First-principles data

We ran DD-PBE0 on HSE06 geometries on Pt at a substitutional site adjacent to Sn at a substitutional site in diamond cubic Si (charge +1, spin 1/2, about Cs symmetry, nucleus: Si with 1 Pt at 2.34 Å and 3 Si at 2.34 to 2.39 Å, 4.04 Å from the atom with the most spin, mean of 2 alike) and found that its net spin on the atom (in its Voronoi cell) is 0.066 electrons.
When an O atom (neighbours Zn at 1.87 Å (which has 3 O), Ga at 1.88 Å (4 O), In at 2.01 Å (5 O); 4.05 Å from the defect) at an O vacancy holding one H (charge 0; as H on metal; the missing O was bonded to 2 In, 1 Ga and 1 Zn; nearest metals Ga at 1.8 Å, In at 2.0 Å, In at 2.5 Å, Zn at 2.6 Å and In at 3.2 Å) in low-density non-crystalline InGaZnO4 (mass density 5.53 g/cm³) is calculated with HSE06 on r²SCAN geometries (remark: not checked against measurements; a learned potential made the glass; this form is never the stable one in HSE06), the isotropic ¹⁷O hyperfine coupling is -39.6 MHz, the principal ¹⁷O hyperfine value (smallest in size) is -27.1 MHz, the principal ¹⁷O hyperfine value (middle in size) is -27.6 MHz and the principal ¹⁷O hyperfine value (largest in size) is -64.2 MHz.
When zb-GaN:Mg,Ge with Mg on 4.17% and Ge on 4.17% of cation sites (stress-free, Ga44Mg2Ge2N48 SQS supercell, one configuration) is calculated with HSE06 on r²SCAN+rVV10 geometries (remark: not checked against measurements), the highest filled level relative to the wurtzite phase's (aligned at the anions) is 0.21 eV and the lowest empty level relative to the wurtzite phase's (aligned at the anions) is -0.20 eV.
We ran optB88-vdW//rev-vdW-DF2 on the reaction TiBr4* + SiCl3* → TiBr3* + SiBrCl3* on TiSi2(131) (C54) with a mixed Si/Ti termination (axis convention a < b < c) (remark: the same calculation in rev-vdW-DF2 missed its lab check; further bonds break past the saddle; the top lies below the separated reactants or products) and found that its activation barrier from the separately adsorbed reactants is 0.35 eV.
When substitutional Os on the Ge site in rutile GeO2 [#136] (total magnetization (μB): 3 for q = +1, 2 for q = 0) is calculated with DD-r²SCAN (remark: the spin is unsure), the transition level above valence band (+1/0) is 2.27 eV and the transition level below conduction band (+1/0) is 2.73 eV.
When the band of the wag of NH2 bonded to Si (one mode per cell) at the reacting site before the step N-H* + SiMe3(NMe2) → N-SiMe3* + HNMe2 on amorphous Si3N4 surface terminated with 4.3 NH2 and 4.3 NH groups per nm² (cell covering 1.2 square nanometres) is calculated with r²SCAN+rVV10 (remark: such values missed their lab check in r2SCAN+rVV10; one small patch, and a learned potential made the glass; less sure, as it couples to atoms that were held), the harmonic wavenumber is 673 cm-1.
When a threefold-coordinated C atom (Si_3≡C•) near the interface of SiO2 on polar 4H-SiC faces (0.8 Å into the 4H-SiC from interface 2, the C face, (000-1), of 4H-SiC against SiO2, total charge 0, reaction: C-H + NH3 → C-NH2 + H2) is calculated with HSE06 (remark: one path at one site in one model; an end point may not be fully relaxed; not checked against measurements), the energy of the initial state relative to the neutral passivated site alone and NH3 in the gas is 0.42 eV, the energy of the transition state relative to the neutral passivated site alone and NH3 in the gas is 5.31 eV and the energy of the final state relative to the neutral passivated site alone and NH3 in the gas is 2.11 eV.
We ran r2SCAN on In at a substitutional site adjacent to a H interstitial in α-Ge (at the measured lattice, charge 0, atom: In with 1 H at 1.88 Å and 3 Ge at 2.52 to 2.55 Å, part of the defect) and found that its Bader charge of In (ground state) is 0.48 e.
We ran r²SCAN+rVV10 on Ga-doped wurtzite Zn0.67Mg0.33O with Ga on 8.33% of cation sites and charge-compensating vacancies on 4.17% of cation sites (stress-free, Zn26Mg16Ga4O48 SQS supercell, one configuration) (remark: not checked against measurements) and found that its electromechanical coupling kt² is 22.5 %.
We ran HSE06-D3(BJ)//r²SCAN+rVV10 on the reaction O-Zr(C5H5)(NMe2)2* + H2O → O-Zr(C5H5)(NMe2)(OH)* + HNMe2 (co-reactant's ligand exchange; following O-H* + ZrCp(NMe2)3 → O-Zr(C5H5)(NMe2)2* + HNMe2; the grafted Zr is bonded to two O and one OH of the surface) on hydroxylated monoclinic ZrO2(001), with 7.5 bridging OH per nm² (1.07 nm² cell) and found that its lowest unoccupied level of the slab (after the step, with any gaseous product gone, relative to vacuum) is -2.39 eV.
When CH3CH(CH2)CH3 ligand loss, Al(CH3CH(CH2)CH3)3* → Al(CH3CH(CH2)CH3)2* + CH3CH(CH2)CH3*, on the Al-terminated RuAl(100) surface carrying 3.7 preadsorbed Cl atoms per nm² (1.61 nm² of surface per periodic cell) is calculated with harmonic transition-state theory on rev-vdW-DF2 (remark: this method missed its lab check on clean surfaces' barriers; may be too fast, as any rise to the separated fragments isn't counted), the log10 of the forward rate constant in s⁻¹ (200 °C) is 5.8, the log10 of the forward rate constant in s⁻¹ (300 °C) is 7.1, the log10 of the forward rate constant in s⁻¹ (400 °C) is 8.0 and the log10 of the reaction probability per collision from the gas (300 °C, if the layer doesn't block it) is 0.0.
When the isolated In adatom on Pt(111) at an A step (square microfacet) is calculated with transition-state theory on PBEsol (remark: the same calculation in r2SCAN+rVV10 missed its lab check on barriers), the rate per path of hopping along the step's foot (25 °C) is 150000 s⁻¹, the rate per path of hopping along the step's foot (100 °C) is 4.6e+06 s⁻¹, the rate per path of hopping along the step's foot (250 °C) is 2.2e+08 s⁻¹ and the rate per path of hopping along the step's foot (400 °C) is 1.9e+09 s⁻¹.
When an ordered alloy with Sb on 1 of 8 P sites in InP [F-43m] (neutral In8P7Sb cell of symmetry F-43m, in tension along [111], other stresses relaxed) is calculated with PBEsol (remark: not checked against measurements; earlier instabilities weren't tested), the ideal tensile strength (first peak of the true stress) is 11.2 GPa, the engineering tensile strain at the peak stress is 16.4 % and the change in the ideal tensile strength from the pure host's is -10.7 %.
We ran RPBE on r²SCAN geometries on substitutional Bi on the N site in TiTaN2 (titanium tantalum nitride) [#141] (alloy with ordered site occupancies) (remark: not checked against measurements) and found that its solution energy (against bulk Bi and N2) is 11.10 eV.
When substitutional Sr on the Al site in wurtzite AlN (defect charge +1, total spin 1, approximate point group Cs) is calculated with HSE06, the net spin on all the Al atoms is -0.01 electrons, the net spin on all the N atoms is 1.90 electrons and the net spin on all the Sr atoms is 0.11 electrons.
When a single B-step kink (close-packed step, triangular microfacet) on (111) of Al [#225] (non-reconstructed (17 19 9) vicinal model, 12.8 Å between kinks, 8.2 Å terraces, Al site with CN = 6 for r_cut = 3.41 Å) is calculated with PBEsol, the outward displacement from the bulk site (normal to the vicinal surface) is -0.09 Å and the mean change in its bond lengths from the bulk is -2.5 %.
We ran detailed balance with unit sticking on rev-vdW-DF2 on the SiI4 adsorbate on the Si termination of HfSi(210) (axis convention b < c < a) (remark: this method missed its lab check on binding energies; an adsorbate has partly split; a pose with a barely broken bond is lower; some starts fell apart, so it may be short-lived) and found that its log10 of the desorption rate constant in s⁻¹ (200 °C) is -19.9, its log10 of the desorption rate constant in s⁻¹ (300 °C) is -13.6 and its log10 of the desorption rate constant in s⁻¹ (400 °C) is -9.3.
When the aqueous-phase reaction Ga(NH2)2(NH3)-NHGa(NH2)2(NH3) + H2O2 breaking the Ga-N bond but not the O-O bond of H2O2 (cluster model of GaN) (with 3 extra explicit water molecules and 1 M etchant, route where the new group first attaches to the metal) is calculated with PBE0-D3(BJ)/SMD//B3LYP-D4 (remark: this method missed its lab check; the metal has fewer neighbors than in many solids, so may react far more easily than its film; the metal may hold too few waters; ωB97M-V's barriers on metals are below measured ones; forms with a further bridge, which can be much lower, were left out), the Gibbs energy barrier at 25 °C (largest rise from the reactants or any minimum reached first) is 39.8 kJ/mol and the log10 of the Eyring rate per bond in s⁻¹ (25 °C, 1 mol/L of etchant) is 5.8.
We ran r2SCAN on an oxygen vacancy near the a-SiO2/β-Ga2O3(-201) interface (3.8 Å into β-Ga2O3 from interface 2, site bonded to 3 Ga) (remark: one site in one model; the same calculation in HSE06 missed its lab check) and found that its transition level above valence band of β-Ga2O3 (+2/0) is 1.79 eV.
When substitutional Zr on the Hf site adjacent to a N interstitial in monoclinic HfO2 (charge 0, spin 1/2, about C1 symmetry, nucleus: N with 1 O at 1.38 Å, 2 Hf at 2.18 to 2.21 Å and 1 Zr at 2.73 Å, part of the defect and with the most spin) is calculated with PBEsol on HSE06 geometries (remark: this charge is never the stable one), the isotropic ¹⁴N hyperfine coupling a is 15.3 MHz, the axial ¹⁴N hyperfine coupling b (A∥ = a + 2b) is 32.6 MHz, the quadrupole coupling eQVzz/h of ¹⁴N is -5.67 MHz and the net spin on the atom (in its Voronoi cell) is 0.619 electrons.
We ran r2SCAN on Mo (bcc) sigma-5 (210)[001] symmetric tilt boundary containing As (A = 0.89 nm² per solute) (remark: only its sign was checked against measurements) and found that its Rice-Wang change in the work of separation per solute atom (negative if embrittling) (solute at its most stable site on either fracture surface) is -1.90 eV and its change in the work of separation per area (solute at its most stable site on either fracture surface) is -0.34 J/m².
When an O atom (bonded to 3 Ga; 2.96 Å from the defect) at an O vacancy (charge 0; the missing O was bonded to 3 Ga; nearest metals Ga at 1.4 Å, Ga at 1.7 Å, Ga at 2.4 Å, Ga at 3.5 Å and In at 3.6 Å) in amorphous In-Ga-Zn-O (In:Ga:Zn = 1:4:1) is calculated with LAK on r²SCAN geometries (remark: such values missed their lab check; a learned potential made the glass), the quadrupole coupling C_Q of ¹⁷O is 4.57 MHz.
We ran RPBE-D3//r²SCAN+rVV10 on MgCp2 adsorbed on GaN(0001), with NH2 on three in four of the top Ga atoms and NH3 on the rest (adsorbed without dissociation, 0.95/nm²) (remark: not checked against measurements; the slab has an unscreened polarization field) and found that its adsorption energy (negative if bound) is -0.50 eV.
We ran PBEsol on r²SCAN geometries on substitutional Pt on the N site in WN (tungsten nitride) [#221] (rich limits from the elemental reference phases or the onset of spontaneous vacancy formation, neglecting secondary compound phases) (remark: not checked against measurements) and found that its solution energy (W-rich, Pt from bulk Pt) is 3.20 eV and its solution energy (N-rich, Pt from bulk Pt) is 4.29 eV.